First-principles data

| compound | symmetry | system | functional | remark | result |
|---|---|---|---|---|---|
| aqueous conversion of [MoO(C4H4O6)(OH)(H2O)2] (distorted octahedral, doublet, ligand bound by 1 alcohol O and 1 carboxyl O, protonated at alcohol O and carboxyl O) to [MoO(C4H4O6)(OH)(H2O)] (trigonal bipyramidal, doublet, ligand bound by 1 alcohol O and 1 carboxyl O, protonated at alcohol O and carboxyl O) | - | balanced by liquid water; ligand, in any protonation state: L-tartrate | r2SCAN-D4/SMD//B3LYP-D4 with no outer waters | not checked against measurements | standard Gibbs free energy change at 25 °C -9.8 kJ/mol |
| NbN | Fm-3m | under a constant hydrostatic pressure of 8 GPa, in tension along [111], other stresses relaxed, stress and strain counted from the hydrostatic state | r2SCAN | in r2SCAN the structure is unstable, or nearly so, even before it's strained | volumetric strain at a tensile strain of 25% 6.9 %; volumetric strain at a tensile strain of 27.5% 8.3 %; volumetric strain at a tensile strain of 30% 9.6 %; volumetric strain at a tensile strain of 32.5% 10.9 %; volumetric strain at a tensile strain of 35% 12.6 %; volumetric strain at a tensile strain of 37.5% 14.3 % |
| atomic N adsorbed on α-cristobalite SiO2(101) with 4.9 Cl per nm² | - | adsorbate surface density 0.61 × 10¹⁸ m⁻² | HSE06-D3//r2SCAN+rVV10 | not checked against measurements; at best metastable, as a reacted form is lower in r2SCAN+rVV10 | ΔE_ads (negative means binding) -0.09 eV; adsorption energy relative to ½ N2 4.82 eV |
| 4H-SiC | P63mc | Cl on C's site next to vanadium (V, which isn't a vacancy) on Si's site, 4H polytype, charge -1, spin 3/2, on the hexagonal site of C and the hexagonal site of Si, about Cs symmetry, nucleus: Cl with 2 Si at 2.19 to 2.20 Å and 1 V at 2.34 Å, part of the defect, 2.34 Å from the atom with the most spin | PBEsol on HSE06 geometries | the sign means little, as η is near 1 | ³⁵Cl NQCC 18.7 MHz |
| F at a subsurface interstitial site of Al-terminated NiAl(100) | - | 1.5 F nm⁻², minimum-energy subsurface site no deeper than 2.15 Å | rev-vdW-DF2 | - | frequency ν of the softest of the three localized F modes with the host held fixed 173 1/cm; middle of three vibrational eigenfrequencies with only the F atom free to move 269 1/cm; F vibrational frequency (highest of three modes, frozen lattice) 340 1/cm |
| a-Al2O3-coated a-InGa3Zn2O8 | - | O vacancy (charge 0; 0.2 Å into the amorphous InGa3Zn2O8 from the interface; nearest its centre are Ga at 1.4 Å, Zn at 1.9 Å and O at 2.0 Å) in a stack | PBEsol on HSE06 geometries | atoms' shifts narrowly missed their lab check; one small model of the interface | defect-induced O 1s core-level binding energy shift (initial-state approximation, single atom at 2.7 Å from the defect centre, highest-valued of 3 groups there) 0.47 eV; defect-induced initial-state Al 2p binding-energy shift for one atom 2.9 Å from the defect center (lower-valued of 2 site types at that distance) -0.14 eV; initial-state ΔBE(Al 2p) due to the defect (single atom, higher ΔBE of 2 site types 2.9 Å from defect center) 0.13 eV; initial-state shift in the 1s binding energy of one oxygen atom caused by the defect centered 2.9 Å away 0.11 eV; initial-state shift in the 1s binding energy of one oxygen atom caused by the defect centered 3.0 Å away 0.14 eV; initial-state shift in the 1s binding energy of one oxygen atom caused by the defect centered 3.2 Å away -0.48 eV |
| Pd2Al3 | P-3m1 | substrate-free layer, 0.8 nm thick, parallel to the (10-10) plane, atomic layers: 7, termination: Al on both faces | RPBE on rescaled r2SCAN geometries | not checked against measurements | E − E_bulk per atom (0 K, μ of excess atoms set to that of metallic Al) 0.309 eV/atom; surface energy per nominal area at 0 K (excess atoms referenced to Al metal) 1.22 J m-2 |
| wurtzite ZnO with 8.33% Co on the cation sublattice | - | unstressed, disorder represented by a single Zn44Co4O48 quasirandom cell | r2SCAN+rVV10 | not checked against measurements | a-axis length 3.226 Å; c-axis lattice constant 5.197 Å |
| elementary step SiHCl3* → SiCl3* + H* on the Si termination of NiSi2(111) at 8.7 nm⁻² Cl precoverage | - | simulation cell of 1.15 nm² in the surface plane | r2SCAN+rVV10//rev-vdW-DF2 | the same calculation in rev-vdW-DF2 missed its lab check on clean surfaces' barriers; the barrier may be too high, as the path starts above the reactants' lowest state; the surface itself rearranges; the layer rearranges into a higher form than its reference, and a lower one may exist | saddle-point energy with respect to the gaseous reactant 2.52 eV |
| substitutional Ga on the As site near the interface of Al2O3 on In0.5Ga0.5As(110) | - | distance into In0.5Ga0.5As from interface 1 of 3.1 Å, interface 1 being the upper (110) face of In0.5Ga0.5As against Al2O3, neighbours 2 Ga + 2 In | TASK | one site in one model; shallow levels aren't counted | stable defect charge at E_F − E_V = 0, with E_V that of In0.5Ga0.5As 0.00 e; most stable defect charge when the Fermi energy is at the bottom of the In0.5Ga0.5As conduction band -2 e |
| bond scission in HfBr2* yielding HfBr* + Br* on Si-terminated HfSi(210) (axes chosen so that b < c < a) | - | - | optB88-vdW//rev-vdW-DF2 | this method puts whole depositions too far uphill | reaction energy for separately adsorbed reactants and products 1.00 eV |
| pristine Al(111) | - | C atom (in C4O4W; bonded to O and W; one of 4 alike) of the adsorbed product of the step W(CO)5* → W(CO)4* + CO* (earlier: W(CO)6 dissociates at its bond to CO), adsorbed at a surface density of 0.91 × 10¹⁴ per cm² | RPBE ΔSCF on r2SCAN+rVV10 geometries | its lab check passed, but had no case like this; the product may have lower forms | E_B(C 1s) (E_F = 0, calibrated to one experimental line) 285.74 eV |
| amorphous In-Zn mixed oxide with a molar In-to-Zn ratio of 1:5 | - | O atom (bonded to 1 In and 3 Zn; 3.35 Å from the defect) at an O vacancy holding one H (charge -1; as H on metal; the missing O was bonded to 2 In and 1 Zn; nearest metals In at 1.7 Å, Zn at 1.8 Å, In at 2.6 Å, Zn at 2.8 Å and In at 3.0 Å) | r2SCAN | not checked against measurements; a learned potential made the glass; it may ionize in a larger cell; metals trap two of the electrons, and in HSE06 such forms are almost never as stable as charge +1; without the cell's charged background, about 0.2 eV higher per unit of positive charge; with the core hole its sign may differ | O 1s binding energy shift in the initial-state approximation, relative to the O mean in the pristine film 0.30 eV; ΔE_B(O 1s, initial state) with respect to the same site in the defect-free cell 0.06 eV |
| an O vacancy near the interface of Al2O3 on Si(001) | - | 6.7 Å into the amorphous Al2O3 from interface 2, the lower (001) face of Si against Al2O3, at a site bonded to 3 Al | HSE06 | one site in one model; a lower structure may be missing; this method missed its lab check; includes rebonding | ΔQ (+2/+1) 6.2 amu^½ Å |
| TaN | P-6m2 | cleavage through a sheet of Ru on Ta sites in the (10-10) plane, WC-type structure, 2.95 Ru per nm² or 1 per 4 primitive cells of the plane, neutral cell, cut between atomic planes 1.70 Å apart, with N outermost on one side and Ta on the other | r2SCAN | not checked against measurements; r2SCAN probably overstates the clean faces' magnetism | rigid ΔW_sep per Ru atom (doped minus pure crystal) -2.86 eV; maximum traction under rigid separation 51.1 GPa; relative change in peak traction with respect to the pure crystal -18.7 % |
| clean (2×2)-reconstructed InAs(111)B surface | - | reaction HCl(g) → Cl* + H* (dissociative adsorption) at two atoms of one trimer (bare As and bare As), 1.92 nm² slab cell | transition-state theory on RPBE//r2SCAN+rVV10 | r2SCAN+rVV10 missed its lab check on barriers; a lower path may exist | log10 of the rate in s⁻¹ per unoccupied site for gas-phase reactant at 1 Torr crossing the barrier at 400 °C -5.7; log10 of the rate in s⁻¹ per unoccupied site for gas-phase reactant at 1 Torr crossing the barrier at 550 °C -4.1; log10 of the rate in s⁻¹ per unoccupied site for gas-phase reactant at 1 Torr crossing the barrier at 700 °C -2.9 |